First-principles data

Task: estimate the PBE0 result for beryl (Be₃Al₂Si₆O₁₈).
Answer: formation energy -2.97 eV/atom
Measurements on Be3Al2Si6O18 (P6/mcc) find a formation enthalpy of -9007 kJ/mol (beryl, 298 K).

Task: estimate the vdW-DF3-opt2 result for Magnéli phase Ti₄O₇.
Answer: formation energy -3.21 eV/atom
Experiment gives it a formation enthalpy of -3389.6 kJ/mol (298 K).